Calculated properties

PBEsol+D3(BJ) run on MgZnSe2 in R3m finished: harmonic average of the effective mass of holes over crystal directions = 0.305 mₑ
PBE+D3(BJ) run on Al2InAs2Sb in Imm2 (remark: doubtful) finished: harmonic average of the effective mass of holes over crystal directions = 0.414 mₑ
PBE+D3 run on Bi3SbS3Te3, sheet, -2% biaxial strain in its plane finished: harmonic average of the effective mass of holes over crystal directions = 0.313 mₑ
DFT-PBE run on zinc-blende cadmium(II) sulfide, biaxially strained by +0.75% in the (110) plane finished: harmonic average of the effective mass of holes over crystal directions = 0.299 mₑ [experiment: unstrained CdS (P63mc): hole mass = 0.8 m_e (300 K)]
rSCAN run on InAlScYN4 in Cm, uniaxial ε_[001] = +2.4%, ε⊥ = 0 (remark: doubtful) finished: harmonic average of the effective mass of holes over crystal directions = 0.538 mₑ
DFT-PBE run on Ge3Si7 in Cm, biaxially strained by +1% in the (100) plane finished: harmonic average of the effective mass of holes over crystal directions = 0.171 mₑ, strain energy = 2.372 meV per atom, ⟨σ∥⟩ (tension positive) = 1.760 GPa
DFT-PBEsol run on ZrCoP in F-43m finished: harmonic average of the effective mass of holes over crystal directions = 1.217 mₑ, Voigt–Reuss–Hill shear modulus = 89.27 GPa, E_VRH = 230.4 GPa, second-order elastic constant C11 = 319.8 GPa, second-order elastic constant C12 = 115.4 GPa
PBE+D3(BJ) run on Al2AsPO8 in P222, -1.6% biaxial strain in the (100) plane finished: harmonic average of the effective mass of holes over crystal directions = 4.517 mₑ, strain energy = 3.200 meV per atom, ⟨σ∥⟩ (tension positive) = -1.865 GPa
LAK run on InScN2 in P4/mmm (remark: doubtful) finished: harmonic average of the effective mass of holes over crystal directions = 0.557 mₑ
DFT (LDA) run on Sc2Ge2Se5, 2D form, +1% in-plane biaxial strain (remark: doubtful) finished: harmonic average of the effective mass of holes over crystal directions = 0.403 mₑ
DFT-PBEsol run on ZnMgSiO4 in I2_12_12_1, under +4.5% shear between [010] and [100] (remark: doubtful) finished: harmonic average of the effective mass of holes over crystal directions = 2.977 mₑ
rSCAN run on calcium bromide chloride in P2/m finished: harmonic average of the effective mass of holes over crystal directions = 2.080 mₑ
DFT-PBEsol run on TiO2 in Pnma, +0.75% shear strain between [100] and [010] finished: harmonic average of the effective mass of holes over crystal directions = 3.004 mₑ, strain energy = 0.079 meV per atom, shear stress σs = 0.172 GPa [experiment: unstrained TiO2 (anatase, I41/amd): hole mass = 0.8 m_e (298 K)]
mBJ run on LiBS2 in R3m, at 6 GPa finished: harmonic average of the effective mass of holes over crystal directions = 0.877 mₑ
DFT (LDA) run on MoTe4Br in P-1 (remark: doubtful) finished: harmonic average of the effective mass of holes over crystal directions = 0.752 mₑ
DFT-PBEsol run on Ca2ZrTiO6 in P4/mmm, on the lattice of Pb2ZrTiO6 (remark: doubtful) finished: harmonic average of the effective mass of holes over crystal directions = 1.292 mₑ
DFT-r2SCAN run on Cd4Si3GeN8 in P1 finished: harmonic average of the effective mass of holes over crystal directions = 1.057 mₑ
DFT-PBEsol run on ScLuAl2O6 in P-6m2 finished: harmonic average of the effective mass of holes over crystal directions = 0.873 mₑ
rVV10 run on Ba2BiTaO6 in Pmm2 finished: harmonic average of the effective mass of holes over crystal directions = 1.122 mₑ
DFT-PBE run on TiMg2GeO6 in R3, biaxially strained by +1% in the (0001) plane (remark: doubtful) finished: harmonic average of the effective mass of holes over crystal directions = 1.843 mₑ
r²SCAN+D3(BJ) run on SnAl6ZnN8 in Pm finished: harmonic average of the effective mass of holes over crystal directions = 0.784 mₑ
DFT-PBEsol run on Al3PAs2 in Imm2, keeping the Ga3PAs2 lattice finished: harmonic average of the effective mass of holes over crystal directions = 0.275 mₑ, Voigt–Reuss–Hill shear modulus = 41.51 GPa, E_VRH = 106.5 GPa, Hill-averaged Poisson ratio = 0.282, vL (polycrystal) = 6.413 km/s
DFT-PBEsol run on scandium thiophosphate in I-4 finished: harmonic average of the effective mass of holes over crystal directions = 1.052 mₑ
SCAN run on CaCdMg2Se4 in Cm, keeping the Mg2CdCaS4 lattice finished: harmonic average of the effective mass of holes over crystal directions = 0.612 mₑ
DFT-r2SCAN run on ZnMg5O6 in P31m finished: harmonic average of the effective mass of holes over crystal directions = 1.327 mₑ
DFT-PBEsol run on BaK3Se2Br in P4/mmm (remark: doubtful) finished: harmonic average of the effective mass of holes over crystal directions = 0.523 mₑ
PBE+D3 run on SnPbO2 in P4mm, uniaxial strain ∥ [001]: +1% (remark: doubtful) finished: harmonic average of the effective mass of holes over crystal directions = 2.178 mₑ
DFT-r2SCAN run on titanium dibromide, 2D form, uniaxial strain of +1.2% parallel to the shortest primitive vector (remark: doubtful: the gap is so narrow that the bands may be inverted) finished: harmonic average of the effective mass of holes over crystal directions = 2.276 mₑ
DFT-r2SCAN run on potassium zirconate in Pnma, under +2.25% shear between [001] and [010] finished: harmonic average of the effective mass of holes over crystal directions = 2.416 mₑ, strain energy = 0.563 meV per atom, shear stress σs = 0.445 GPa
DFT (LDA) run on Al2GaInSc2N6 in C2 (remark: doubtful) finished: harmonic average of the effective mass of holes over crystal directions = 0.729 mₑ
DFT-PBE run on AlIn2P2As in I-4m2 finished: harmonic average of the effective mass of holes over crystal directions = 0.170 mₑ
PBE+D3(BJ) run on ZnCdSe2 in P3m1, uniaxial ε_[0001] = +1.5%, ε⊥ = 0 finished: harmonic average of the effective mass of holes over crystal directions = 0.195 mₑ, strain energy = 1.807 meV per atom, uniaxial stress (+ tensile, − compressive) = 1.391 GPa